DFT results

α-cristobalite SiO2(101) with 4.9 single silanols per nm², Sn atom (bonded to 4 O, and to 2 O of the surface) of intact adsorbed Sn(OMe)4, coverage 0.61 per nm² | r2SCAN ΔSCF on r2SCAN+rVV10 geometries (remark: its lab check passed, but had no case like this; its calibration, in a metal, may not carry over) | tin 3d5/2 ionisation energy referred to the adsorbate-free surface's vacuum level after calibration against a single measured line: 492.64 eV